| compound | symmetry | system | method | remark | result |
|---|---|---|---|---|---|
| WO2 | P42/mnm | O 1s core level, reference: IrO2, in space group 136 | DFT (r2SCAN) | - | Fermi-level-referenced binding energy (BE) 530.85 eV; core-level shift 0.85 eV; initial-state contribution to the core-level shift 0.34 eV; screening contribution to the core-level shift 0.51 eV |
| rock-salt ScSb | - | negative charge carriers (e⁻) | r2SCAN + SOC | The undoped crystal's own electrons and holes change the coefficient by 10 μV/K or more up to 10²¹ per cm³ at 300 K, up to 10²¹ at 600 K and up to 10²¹ at 900 K, and the second set's often at heavier doping and lower temperature too. Those values hang on the overlap, and on giving electrons and holes the same relaxation time. r2SCAN can close a real gap. HSE06 gives these bands no gap | Seebeck coefficient α for a doping density of 1e+18/cm³ at 900 K -14 μV K⁻¹; Seebeck coefficient α for a doping density of 1e+19/cm³ at 900 K -14 μV K⁻¹; Seebeck coefficient α for a doping density of 1e+20/cm³ at 900 K -14 μV K⁻¹; Seebeck coefficient α for a doping density of 1e+21/cm³ at 900 K -20 μV K⁻¹ |
| Mg6Al7 | R-3m | - | DFT (r2SCAN) | - | median phonon energy weighted by contribution to the resistivity at 77 K 17 meV |
| HfMgN2 | I41/amd, no. 141 | negative charge carriers (e⁻) | r2SCAN + SOC | - | Seebeck coefficient α for a doping density of 1e+18/cm³ at 900 K -509 μV K⁻¹; Seebeck coefficient α for a doping density of 1e+19/cm³ at 900 K -315 μV K⁻¹; Seebeck coefficient α for a doping density of 1e+20/cm³ at 900 K -138 μV K⁻¹ |